Calculated properties

| Compound | Symmetry | Theory | D(E) averaged from about 0.2 eV below to about 0.2 eV above EF [states/eV per atom] |
|---|---|---|---|
| trigonal ZrSi3C2Ge2 | P3m1 | DFT-LDA | 0.309 |